With HISS, we obtain for an As dangling bond (backed by one Al, one Ga and one In) near the interface of Al2O3 on As-terminated In0.5Ga0.5As(001) (0.8 Å into the In0.5Ga0.5As from interface 2, the lower As-terminated (001) face of In0.5Ga0.5As against Al2O3) (remark: one site in one model; a metastable level in HSE06; the carrier is trapped on other atoms nearby; the same calculation in HSE06 failed its lab check on Si and SiC) a transition level above valence band of In0.5Ga0.5As (0/-1) of 0.41 eV.